With r2SCAN meta-GGA, we obtain for an O atom (bonded to 2 In and 1 Ga; 3.92 Å from the defect) at interstitial H (charge +1; as a hydroxyl; nearest metals Zn at 2.4 Å, In at 2.5 Å, Zn at 2.5 Å, In at 2.6 Å and In at 2.6 Å) in a-InGaZnO (In:Ga:Zn = 4:2:3) (remark: such values missed their lab check; a learned potential made the glass) a ¹⁷O C_Q of 4.68 MHz and an EFG asymmetry parameter η of 0.60.
Calculations on an O atom (bonded to 1 In, 2 Ga and 1 Zn; 2.57 Å from the defect) at an O vacancy holding one H (charge +1; as H on metal; the missing O was bonded to 3 In and 1 Zn; nearest metals In at 2.1 Å, In at 2.1 Å, In at 2.5 Å, Zn at 2.7 Å and Ga at 3.1 Å) in a-InGaZnO₄ cooled at a rate of 3 × 10¹² K/s with LAK on r2SCAN geometries (remark: such values missed their lab check; a learned potential made the glass) yield a ¹⁷O C_Q of 2.02 MHz.
Calculations on an O atom (bonded to 1 In and 2 Ga; 2.84 Å from the defect) at an O vacancy (charge 0; the missing O was bonded to 1 In and 2 Ga; nearest metals Ga at 1.6 Å, Ga at 1.7 Å, In at 2.0 Å, Ga at 3.0 Å and Ga at 3.3 Å) in amorphous In-Ga-Zn oxide (In:Ga:Zn = 1:4:1) with HSE06 on r2SCAN geometries (remark: such values missed their lab check; a learned potential made the glass) yield a ¹⁷O C_Q of 5.65 MHz.
Calculations on an O atom (bonded to 4 Zn; 3.54 Å from the defect) at an O vacancy holding one H (charge +1; as H on metal; the missing O was bonded to 2 In and 2 Zn; nearest metals Zn at 1.9 Å, In at 2.1 Å, In at 2.3 Å, Zn at 2.9 Å and Zn at 3.5 Å) in amorphous indium zinc oxide with an atomic In:Zn ratio of 1:2 with LAK on r2SCAN geometries (remark: such values missed their lab check; a learned potential made the glass; the sign means little, as η is near 1) yield a ¹⁷O C_Q of -0.78 MHz.
With HSE06 on r2SCAN geometries, we obtain for an O atom (bonded to 1 In, 1 Ga and 1 Zn; 3.87 Å from the defect) at interstitial H (charge -1; as a hydroxyl; nearest metals Ga at 2.3 Å, Zn at 2.6 Å, Ga at 2.7 Å, Zn at 2.9 Å and Zn at 3.3 Å) in amorphous In-Ga-Zn oxide (In:Ga:Zn = 1:3:2) (remark: such values missed their lab check; a learned potential made the glass; metals trap two of the electrons, and in HSE06 such forms are almost never as stable as charge +1) a ¹⁷O C_Q of 5.62 MHz.
With HSE06 on r2SCAN geometries, we obtain for an O atom (bonded to 2 In and 1 Zn; 3.55 Å from the defect) at interstitial H (charge +1; as a hydroxyl; nearest metals Zn at 2.5 Å, Zn at 2.6 Å, Ga at 2.7 Å, In at 2.7 Å and In at 2.9 Å) in amorphous In-Ga-Zn oxide (In:Ga:Zn = 2:2:1) (remark: such values missed their lab check; a learned potential made the glass) a ¹⁷O C_Q of 5.15 MHz.
Calculations on an O atom (bonded to 2 Ga and 2 Zn; 2.68 Å from the defect) at an O vacancy (charge 0; the missing O was bonded to 3 Ga; nearest metals Ga at 1.5 Å, Ga at 1.7 Å, Ga at 2.7 Å, Zn at 3.1 Å and Zn at 3.2 Å) in amorphous gallium zinc oxide with an atomic Ga:Zn ratio of 1:1 with LAK on r2SCAN geometries (remark: such values missed their lab check; a learned potential made the glass) yield a ¹⁷O C_Q of -1.69 MHz.
With r2SCAN meta-GGA, we obtain for an O atom (bonded to 2 In and 1 Ga; to 3 In and 1 Ga without the defect; 2.26 Å from the defect) at an O vacancy (charge +2; the missing O was bonded to 1 In and 2 Ga; nearest metals Ga at 2.1 Å, In at 2.1 Å, Ga at 2.2 Å, Ga at 2.6 Å and Ga at 3.4 Å) in amorphous indium gallium oxide with an atomic In:Ga ratio of 1:2 (remark: such values missed their lab check; a learned potential made the glass; includes a lasting rearrangement of the glass) a ¹⁷O C_Q of 3.74 MHz and an EFG asymmetry parameter η of 0.65.